clean ruthenium (0001) surface, reaction Mo(NtBu)2(NMe2)2 → Mo(NtBu)2(NMe2)* + NMe2* (Mo(NtBu)2(NMe2)2 = bis(tert-butylimido)bis(dimethylamido)molybdenum), cell footprint 1.57 nm²; RPBE//r²SCAN+rVV10 (remark: not checked against measurements); final-state energy with products adsorbed, relative to reactants at infinite separation: 0.25 eV
(2×1)-reconstructed Si0.5Ge0.5(100) with each dimer atom capped by one H, reaction Ge-H* + Ge2H6 → Ge-GeH2(GeH3)* + H2, cell footprint 1.22 nm²; optB88-vdW//r²SCAN+rVV10 (remark: not checked against measurements; one random arrangement of the alloy); final-state energy with products adsorbed, relative to reactants at infinite separation: -0.77 eV; reaction energy to the fully separated products, referenced to the separated reactants: -0.71 eV; energy of desorption of the volatile product: 0.06 eV
a-SiO2 with OH coverage of 4.1 nm⁻², N atom (in C9H24HfN3; bonded to 2 C and Hf; accepting an H bond from O) of the adsorbed product of the step O-H* + Hf(NEtMe)4 → O-Hf(NEtMe)3* + HNEtMe, surface coverage 0.69 nm⁻²; HSE06 ΔSCF on r²SCAN+rVV10 geometries (remark: not checked against measurements; one small patch, and a learned potential made the glass; the surface is metastable, as it has a lower form; the product may have lower forms); N 1s core-electron binding energy (CEBE) relative to that of N with 2 C and one Hf as bonded neighbors in the free TEMAH molecule: 0.91 eV
beryllium selenide (BeSe) (F-43m), 1/2[1-10](111) slip, glide-set slip; PBEsol on r²SCAN geometries (remark: not checked against measurements); unstable SFE with out-of-plane relaxation only: 3399 mJ/m²